Calculated properties

slab model of the monoclinic ZrO2 (010) surface (P21/c, free-standing, 6 cation layers), H2O uptake: 3 per 27 Å² per face / LDA on r2SCAN+rVV10 geometries (remark: not checked against measurements) / energy relative to the bulk monoclinic (P21/c) phase and free H2O at 0 K: -296.4 meV per cation
slab model of the monoclinic Hf0.5Zr0.5O2 (010) surface (P21/c, free-standing, 6 cation layers), alternating Hf and Zr planes, 4 H2O adsorbed per 27 Å² cell on each surface / PBEsol on r2SCAN+rVV10 geometries (remark: not checked against measurements) / energy relative to the bulk monoclinic (P21/c) phase and free H2O at 0 K: -308.7 meV per cation